Calculations on hafnium indium carbide MAX phase(0001) surface with DFT-r2SCAN (remark: on the Hf side of (0001), next to Hf) yield a r2SCAN final-state (FS) energy of H2O split into neighbouring adsorbates of -3.80 eV.

With DFT-r2SCAN, we obtain for the (10-14) surface of HfNbC2 (space group R-3m) (remark: on (10−14), O next to Hf, H to C) a r2SCAN final-state (FS) energy of H2O split into neighbouring adsorbates of -1.06 eV.

With DFT-r2SCAN, we obtain for C3HfZr2(10-12) surface (space group #164) (remark: on (10−12), O next to Hf, H to C) a r2SCAN final-state (FS) energy of H2O split into neighbouring adsorbates of -1.16 eV.

With DFT-r2SCAN, we obtain for the (310) surface of W4Mo (space group I4/m) (remark: on (310), next to Mo and W) a r2SCAN final-state (FS) energy of H2O split into neighbouring adsorbates of -1.93 eV.

With DFT-r2SCAN, we obtain for As2Te4Zr5(0001) surface (space group #166) (remark: on (0001), O next to Zr, H to Te) a r2SCAN final-state (FS) energy of H2O split into neighbouring adsorbates of 1.00 eV.

Calculations on CSiTi2 MAX phase(10-10) surface with DFT-r2SCAN (remark: on (10−10), O next to Ti, H to C) yield a r2SCAN final-state (FS) energy of H2O split into neighbouring adsorbates of -1.42 eV.

Calculations on the (001) surface of Ti4RhAg (space group P4/mmm) with DFT-r2SCAN (remark: on the Ti side of (001), next to Ti) yield a r2SCAN final-state (FS) energy of H2O split into neighbouring adsorbates of -2.95 eV.

With DFT-r2SCAN, we obtain for Nb7W(114) surface (space group #139) (remark: on (114), O next to Nb and W, H to Nb) a r2SCAN final-state (FS) energy of H2O split into neighbouring adsorbates of -2.86 eV.

With DFT-r2SCAN, we obtain for NTiZr2(100) surface (space group #71) (remark: on (100), O next to Ti, H to N) a r2SCAN final-state (FS) energy of H2O split into neighbouring adsorbates of -1.87 eV.

Calculations on Ge5Ir3La2(010) surface (space group #72) with DFT-r2SCAN (remark: on (010), O next to La, H to Ir) yield a r2SCAN final-state (FS) energy of H2O split into neighbouring adsorbates of -0.86 eV.

With DFT-r2SCAN, we obtain for NiPdTe(001) surface (space group #129) (remark: on (001), O next to Pd and Te, H to Pd) a r2SCAN final-state (FS) energy of H2O split into neighbouring adsorbates of 1.43 eV.

Calculations on the (100) surface of LaNi4Pt (space group F-43m) with DFT-r2SCAN (remark: on (100), O next to La, H to Ni and Pt) yield a r2SCAN final-state (FS) energy of H2O split into neighbouring adsorbates of -1.97 eV.

With DFT-r2SCAN, we obtain for Hg7Mg2(0001) surface (space group #164) (remark: on (0001), next to Hg) a r2SCAN final-state (FS) energy of H2O split into neighbouring adsorbates of 1.18 eV.

With DFT-r2SCAN, we obtain for Ag8Al2Cd(51-1) surface (space group #12) (remark: on (51−1), O next to Al, H to Ag and Al) a r2SCAN final-state (FS) energy of H2O split into neighbouring adsorbates of -0.56 eV.

Calculations on ordered Hf0.75Zr0.125Ti0.125(0001) surface (space group #187) with DFT-r2SCAN (remark: on the Hf3Ti side of (0001), O next to Hf and Ti, H to Hf) yield a r2SCAN final-state (FS) energy of H2O split into neighbouring adsorbates of -3.76 eV.

Calculations on orthorhombic cupric sulfide(100) surface (space group #63) with DFT-r2SCAN (remark: on (100), O next to Cu, H to S) yield a r2SCAN final-state (FS) energy of H2O split into neighbouring adsorbates of 0.92 eV.

With DFT-r2SCAN, we obtain for Ni4PdZr(111) surface (space group #216) (remark: on the Pd side of (111), O next to Ni and Zr, H to Ni, Pd and Zr) a r2SCAN final-state (FS) energy of H2O split into neighbouring adsorbates of -2.06 eV.

Calculations on N3Y2Zr2(31-1) surface (space group #12) with DFT-r2SCAN (remark: on (31−1), O next to Y and Zr, H to N) yield a r2SCAN final-state (FS) energy of H2O split into neighbouring adsorbates of -1.16 eV.

With DFT-r2SCAN, we obtain for N7Zr8(221) surface (space group #12) (remark: on (221), next to Zr) a r2SCAN final-state (FS) energy of H2O split into neighbouring adsorbates of -2.54 eV.

Calculations on the (31-1) surface of Sc2Ti2N3 (space group C2/m) with DFT-r2SCAN (remark: on (31−1), next to Sc and Ti) yield a r2SCAN final-state (FS) energy of H2O split into neighbouring adsorbates of -3.13 eV.

Calculations on C5Ti4V(001) surface (space group #139) with DFT-r2SCAN (remark: on the first side of (001), O next to Ti, H to C) yield a r2SCAN final-state (FS) energy of H2O split into neighbouring adsorbates of -0.39 eV.

With DFT-r2SCAN, we obtain for La3Mg3Ru2(100) surface (space group #12) (remark: on the Mg side of (100), O next to La and Mg, H to La and Ru) a r2SCAN final-state (FS) energy of H2O split into neighbouring adsorbates of -2.63 eV.

With DFT-r2SCAN, we obtain for Ni2Si2Zn(0001) surface (space group #164) (remark: on (0001), O next to Si, H to Ni and Si) a r2SCAN final-state (FS) energy of H2O split into neighbouring adsorbates of -1.25 eV.

Calculations on the (001) surface of YSc2SbTe3 (space group P21/m) with DFT-r2SCAN (remark: on (001), O next to Sc and Y, H to Te) yield a r2SCAN final-state (FS) energy of H2O split into neighbouring adsorbates of -1.14 eV.

Calculations on Ni6TiW(010) surface (space group #25) with DFT-r2SCAN (remark: on the TiNi3 side of (010), O next to Ni and Ti, H to Ni) yield a r2SCAN final-state (FS) energy of H2O split into neighbouring adsorbates of -2.17 eV.

Calculations on GeMnZr(210) surface (space group #62) with DFT-r2SCAN (remark: on (210), O next to Zr, H to Mn and Zr) yield a r2SCAN final-state (FS) energy of H2O split into neighbouring adsorbates of -2.02 eV.

With DFT-r2SCAN, we obtain for Nb2RuTa2(110) surface (space group #139) (remark: on (110), next to Nb and Ta) a r2SCAN final-state (FS) energy of H2O split into neighbouring adsorbates of -2.83 eV.

With DFT-r2SCAN, we obtain for NTi3Zn(130) surface (space group #63) (remark: on (130), next to Ti) a r2SCAN final-state (FS) energy of H2O split into neighbouring adsorbates of -3.18 eV.

Calculations on the (100) surface of YZr3N4 (space group Pm-3m) with DFT-r2SCAN (remark: on the ZrN side of (100), O next to Zr, H to N) yield a r2SCAN final-state (FS) energy of H2O split into neighbouring adsorbates of -1.21 eV.

With DFT-r2SCAN, we obtain for B2FeIr5Sc2(110) surface (space group #127) (remark: on (110), O next to Sc, H to Fe) a r2SCAN final-state (FS) energy of H2O split into neighbouring adsorbates of -2.58 eV.

Calculations on GaZn2Zr(111) surface (space group #123) with DFT-r2SCAN (remark: on (111), next to Zn and Zr) yield a r2SCAN final-state (FS) energy of H2O split into neighbouring adsorbates of -1.62 eV.

With DFT-r2SCAN, we obtain for LaN2Ti(001) surface (space group #129) (remark: on (001), O next to La, H to N) a r2SCAN final-state (FS) energy of H2O split into neighbouring adsorbates of -1.61 eV.